DFT results

r2SCAN+D3(BJ) gives orthorhombic ordered W$_{0.5}$Mo$_{0.5}$S$_{2}$ [Pmmn, #59] a formation energy per atom of -1.02 eV atom⁻¹. DFT-PBEsol gives the point defect $\mathrm{Si_{Ga}}$ in tetragonal InGa$_{2}$P$_{3}$ [I-4m2, #119] (1 of 10 replaced) a computed largest energy gap near the Fermi level of 1.107 eV and a computed electronic gap between occupied and empty levels of 0.000 eV.